DFT results

| Formula | System | Theory | Remark | Mean nearest-neighbor distance of Ge [Å] | Displacement of Ge from the lattice site [Å] | Mean nearest-neighbor distance of the replaced atom in the undoped host [Å] |
|---|---|---|---|---|---|---|
| cubic BN (F-43m) doped with Ge on 3.12% of the B sites (2.7×10²¹ cm⁻³) | neutral dopants in a periodic supercell, lattice constants fixed at the undoped r2SCAN values, -43m site symmetry | r2SCAN meta-GGA | not checked against measurements | 1.758 | 0.00 | 1.563 |